| crystal | space group | method | calculated energy band gap [eV] |
|---|---|---|---|
| rhombohedral Cs4RaSbBr3 | R3m | HSE06 | 1.15 |
| tetragonal potassium silver lanthanum telluride KAg2LaTe4 | I4mm | r2SCAN+rVV10 | 0.00 |
| tetragonal cesium platinum iodide Cs2PtI4 | P4/mmm | HSE06 | 2.53 |
| monoclinic LiBeBO3 | Cc | an optimally tuned hybrid | 10.51 |